Formula; Space group; System; Theory; Remark; Result; experiment
CuAl3; R-3m; -; EAM (force field); -; mean atomic volume 15.5 Å^3/atom; -
NiSi2; Fm-3m; +2.4% biaxial strain in the (001) plane, other dimensions held; MACE-MPA-0 (machine-learned potential); -; "energy difference ΔE with respect to the unstrained lattice 15.27 meV/atom; mean in-plane stress σ∥ (positive = tensile) 7.071 GPa"; -
ScInN2; Pm; -; GGA-PBEsol; -; ΔEf -0.94 eV atom⁻¹; -
wurtzite magnesium telluride; -; +2% biaxial (0001) strain at constant perpendicular cell length; PBE0@PBE; -; calculated energy band gap 3.57 eV; unstrained MgTe (β, wurtzite, P63mc): band gap = 3.49 eV (direct)
gallium arsenide; -; +2% (110) biaxial strain; TASK; -; orientationally averaged effective hole mass (harmonic average) 0.142 m_0; unstrained GaAs (F-43m): hole mass = 0.47 m_e
Os2CdZn4Ga; R-3m; at 8 GPa; GGA-PBE; -; density of states within about 0.2 eV of the Fermi energy 0.372 states/eV per atom; -
LaTiAsO6; P312; -; SevenNet-l3i5 (machine-learned potential); -; mean atomic volume 12.9 Å^3/atom; -
guyanaite (HCrO2); Pmn21; -; PBE+U; not the ground state; total magnetic moment per atom 0.75 μB per atom; -
MnP-type platinum silicide; -; under 1.5 GPa; revTPSS; -; density of states within about 0.2 eV of the Fermi energy 0.229 states/eV per atom; -
GeSb2S4; I-4m2; -; GGA-PBE; -; mean atomic volume 23.5 Å^3/atom; -
In2GaAlS6; Cm; -; GGA-PBEsol; -; "theoretical density 4.161 g/cm3; average nearest-neighbor distance 2.386 Å; a-axis length 15.55 Å; cell length b 3.739 Å; cell parameter along the c axis 7.293 Å; conventional unit cell angle β 102.5 deg"; -
B5P3AsSb; R3m; -; GFN1-xTB (tight binding); -; mean atomic volume 13.1 Å^3/atom; -
silica; Pna21; +1.5% (001) biaxial strain; PET-MAD-S 1.6 (machine-learned potential); -; "energy difference ΔE with respect to the unstrained lattice 1.010 meV/atom; mean in-plane stress σ∥ (positive = tensile) 0.703 GPa"; -
Sr2CdInBi4; I-4m2; -; PET-OMAD-S (machine-learned potential); -; ΔEf -0.48 eV atom⁻¹; -
MgZn3S4; R3m; -; SevenNet-0 (machine-learned potential); -; mean atomic volume 20.9 Å^3/atom; -
HfZr3O8; P-4m2; -3% (001) biaxial strain; GGA-PBE; doubtful; "orientationally averaged effective hole mass (harmonic average) 1.206 m_0; energy difference ΔE with respect to the unstrained lattice 37.08 meV/atom"; -